First-principles data

## TiN(111), with a full layer of O in the places of the next N, and H on one O in three, reaction Ru(cymene)(chd) → Ru(cymene)* + chd (with further changes of bonds; Ru(cymene)(chd) = (1,3-cyclohexadiene)(p-cymene)ruthenium), 0.93 nm² cell, gas at 10 Pa
transition-state theory on r²SCAN+rVV10 results
remark: not checked against measurements; other bonds change too; with estimated vibrations
Arrhenius activation energy for desorption of the gaseous product at 250 °C: 0.55 eV
log10 of the attempt frequency for desorption of the volatile product in s⁻¹ at 250 °C: 13.4
decadic logarithm of the rate constant for release of the gaseous product from the surface in s⁻¹ at 250 °C: 8.1

## clean C54-TiSi<sub>2</sub>(001) surface, reaction C5H4N* + H2 → pyridine + H* at a full inhibitor layer of pyridine (bound by pyridine → C5H4N* + H*; 3.8 per nm²), 10 Pa gas pressure, 1.57 nm² cell
transition-state theory on optB88-vdW//r²SCAN+rVV10 results
remark: r2SCAN+rVV10 missed its lab check on layers' densities and losses; may be too slow, as its settled product isn't used; other bonds change too; the slab has a lower form
Arrhenius activation energy for desorption of the gaseous product at 250 °C: 1.31 eV
decadic logarithm of the rate constant for release of the gaseous product from the surface in s⁻¹ at 250 °C: 4.5